When Sr-doped monoclinic ZrO2 (P21/c) with Sr on 3.12% of cation sites and charge-compensating vacancies on 1.56% of O sites (clamped to the polar phase's (001) plane at -2% biaxial strain, in its own lowest orientation, one quasi-random Zr31SrO63 cell) is calculated with r²SCAN+rVV10, the cell angle beta is 97.7 deg, the V/N_cation is 34.20 Å3 and the σin-plane, mean (+ tensile, − compressive) is -9.1 GPa.

When monoclinic (P21/c) ZrO2 with Ba on 6.25% of the cation sites and compensating vacancies on 3.12% of the O sites (stress-free, one quasi-random Zr30Ba2O62 cell) is calculated with r²SCAN+rVV10, the cell angle beta is 98.4 deg and the V/N_cation is 35.42 Å3.

When monoclinic Hf0.75Zr0.25O2 (P21/c) with uncompensated O vacancies on 6.25% of O sites (stress-free, one quasi-random Hf24Zr8O60 cell) is calculated with r²SCAN+rVV10, the cell angle beta is 98.8 deg and the V/N_cation is 34.10 Å3.

When monoclinic (P21/c) Hf0.5Zr0.5O2 with Ca on 3.12% of the cation sites and compensating vacancies on 1.56% of the O sites (clamped to the polar phase's (001) plane at 0% biaxial strain, in its own lowest orientation, one quasi-random Zr16Hf15CaO63 cell) is calculated with r²SCAN+rVV10, the cell angle beta is 98.7 deg, the V/N_cation is 34.58 Å3 and the σin-plane, mean (+ tensile, − compressive) is -1.0 GPa.

When m-Hf0.5Zr0.5O2 (space group P21/c) with substitutional La at 3.12% and Al at 3.12% of cation sites plus charge-compensating vacancies at 1.56% of O sites (stress-free, one quasi-random Hf15Zr15LaAlO63 cell) is calculated with r²SCAN+rVV10, the cell angle beta is 98.8 deg and the V/N_cation is 34.76 Å3.

We ran r²SCAN+rVV10 on Lu-doped monoclinic Hf0.5Zr0.5O2 (P21/c) with Lu on 6.25% of cation sites and charge-compensating vacancies on 1.56% of O sites (stress-free, one quasi-random Hf15Zr15Lu2O63 cell) and found that its cell angle beta is 99.1 deg and its V/N_cation is 34.90 Å3.

When monoclinic (P21/c) HfO2 with Ta on 6.25% of the cation sites and N on 3.12% of the anion sites (stress-free, one quasi-random Hf30Ta2O62N2 cell) is calculated with r²SCAN+rVV10, the cell angle beta is 99.4 deg and the V/N_cation is 34.16 Å3.

We ran r²SCAN+rVV10 on Mn-doped monoclinic Hf0.5Zr0.5O2 (P21/c) with Mn on 9.38% of cation sites and charge-compensating vacancies on 4.69% of O sites (stress-free, one quasi-random Zr15Hf14Mn3O61 cell) and found that its cell angle beta is 98.9 deg, its V/N_cation is 34.61 Å3 and its net spin magnetic moment of the simulation cell, parallel initial spins is 15 μB.

We ran r²SCAN+rVV10 on monoclinic (P21/c) ZrO2 with Ge on 12.5% of the cation sites, with the dopants filling adjacent cation planes in turn, normal to the polar phase's a axis (stress-free, Zr28Ge4O64 cell) and found that its cell angle beta is 98.2 deg and its V/N_cation is 34.50 Å3.

When monoclinic (P21/c) Hf0.5Zr0.5O2 with Sr on 9.38% of the cation sites and compensating vacancies on 4.69% of the O sites (stress-free, one quasi-random Zr15Hf14Sr3O61 cell) is calculated with r²SCAN+rVV10, the cell angle beta is 97.6 deg and the V/N_cation is 35.29 Å3.

When monoclinic (P21/c) Hf0.5Zr0.5O2 with Ca on 6.25% of the cation sites and compensating vacancies on 3.12% of the O sites (clamped to the polar phase's (001) plane at 0% biaxial strain, in its own lowest orientation, one quasi-random Hf15Zr15Ca2O62 cell) is calculated with r²SCAN+rVV10, the cell angle beta is 98.6 deg, the V/N_cation is 34.68 Å3 and the σin-plane, mean (+ tensile, − compressive) is -1.2 GPa.

When Sb-doped monoclinic Hf0.5Zr0.5O2 (P21/c) with Sb on 12.5% of cation sites and charge-compensating vacancies on 3.12% of O sites (stress-free, one quasi-random Hf14Zr14Sb4O62 cell) is calculated with r²SCAN+rVV10, the cell angle beta is 98.6 deg and the V/N_cation is 35.51 Å3.